Simulation summary

Crystal, Symmetry, Case, Method, Remark, Computed band gap [eV], experimental value
TlBiS2, "R-3m, #166", -, r²SCANh, -, 1.12, band gap 0.4 eV
Ca2AuZn6, "P-3m1, #164", -, HSE06, -, 0.00, -
TaMnIr2, "I-4m2, #119", -, PBEsol+SOC, not the ground state, 0.00, -
Sr4Sb2O, "I4mm, #107", uniaxial strain ∥ [001]: +1%, WC, -, 0.92, -
CaMg2CdO4, "Cmmm, #65", "+3% (001) biaxial strain, out-of-plane dimension fixed", HSE06, -, 3.42, -
Ta3Fe, P4/mmm, -, LDA (VWN), -, 0.00, -
RbLi2Sb, "R-3m, #166", -, HSE06, -, 1.09, -
Al5PAs4, I-4m2, -, r²SCANh, -, 2.22, -